compound; case; functional; shortest Al-Cu distance from the antisite atom [Å]; shortest Al-Al distance from the antisite atom [Å]; Bader charge of the Al antisite atom [e]; Voronoi volume of the Al antisite atom [Å³]
aluminum substituting for copper at the (211) twin boundary in θ-CuAl2; most stable site, one antisite atom per 0.74 nm²; r²SCAN; 2.37; 2.66; 0.87; 13.6